[DFT (r2SCAN)] Sc₂MoNi₉ (P4/mmm): absorption of a small sphere in water (400 to 700 nm) = 8.5 μm²/μm³, absorption of a small sphere in water (700 to 1350 nm) = 2.5 μm²/μm³
[DFT (r2SCAN)] Y2Pt3AgGa4 (P-4m2): absorption of a small sphere in water (400 to 700 nm) = 26 μm²/μm³, absorption of a small sphere in water (700 to 1350 nm) = 4.7 μm²/μm³
[DFT (r2SCAN)] Zr₄NbC₅ (I4/mmm): absorption of a small sphere in water (400 to 700 nm) = 13 μm²/μm³, absorption of a small sphere in water (700 to 1350 nm) = 7.3 μm²/μm³
[DFT (r2SCAN)] NbMnFe₄ (F4̄3m): absorption of a small sphere in water (400 to 700 nm) = 12 μm²/μm³, absorption of a small sphere in water (700 to 1350 nm) = 3.4 μm²/μm³
[DFT (r2SCAN)] BaLa₂Mg₃ (P4/mmm): absorption of a small sphere in water (400 to 700 nm) = 24 μm²/μm³, absorption of a small sphere in water (700 to 1350 nm) = 6.3 μm²/μm³
[DFT (r2SCAN)] Ce₂Ir₅B₂ (R3̄m): absorption of a small sphere in water (400 to 700 nm) = 10 μm²/μm³, absorption of a small sphere in water (700 to 1350 nm) = 3.0 μm²/μm³
[DFT (r2SCAN)] SrRh₆Sn₆ (Immm): absorption of a small sphere in water (400 to 700 nm) = 16 μm²/μm³, absorption of a small sphere in water (700 to 1350 nm) = 3.5 μm²/μm³
[DFT (r2SCAN)] CaLa₃Rh₂Si₆ (P6/mmm): absorption of a small sphere in water (400 to 700 nm) = 14 μm²/μm³, absorption of a small sphere in water (700 to 1350 nm) = 6.0 μm²/μm³
[DFT (r2SCAN)] La6Sn3N2 (I4/mmm): absorption of a small sphere in water (400 to 700 nm) = 14 μm²/μm³, absorption of a small sphere in water (700 to 1350 nm) = 5.9 μm²/μm³
[DFT (r2SCAN)] TiCu₂Zn₃ (P4/mmm): absorption of a small sphere in water (400 to 700 nm) = 19 μm²/μm³, absorption of a small sphere in water (700 to 1350 nm) = 4.9 μm²/μm³
[DFT (r2SCAN)] Pd₇ZnSb₂Te₂ (I4/mmm): absorption of a small sphere in water (400 to 700 nm) = 20 μm²/μm³, absorption of a small sphere in water (700 to 1350 nm) = 3.6 μm²/μm³
[DFT (r2SCAN)] Ca₂AgAu₃Ga₄ (P4̄m2): absorption of a small sphere in water (400 to 700 nm) = 26 μm²/μm³, absorption of a small sphere in water (700 to 1350 nm) = 4.5 μm²/μm³
[DFT (r2SCAN)] MgPdPtAu (Pmmm): absorption of a small sphere in water (400 to 700 nm) = 16 μm²/μm³, absorption of a small sphere in water (700 to 1350 nm) = 5.8 μm²/μm³
[DFT (r2SCAN)] Mg₅CuZn (P4/mmm): absorption of a small sphere in water (400 to 700 nm) = 8.9 μm²/μm³, absorption of a small sphere in water (700 to 1350 nm) = 3.5 μm²/μm³
[DFT (r2SCAN)] Co₄Al (I4/m): absorption of a small sphere in water (400 to 700 nm) = 18 μm²/μm³, absorption of a small sphere in water (700 to 1350 nm) = 4.8 μm²/μm³
[DFT (r2SCAN)] NbRh5Zn4 (P4/mmm): absorption of a small sphere in water (400 to 700 nm) = 14 μm²/μm³, absorption of a small sphere in water (700 to 1350 nm) = 5.9 μm²/μm³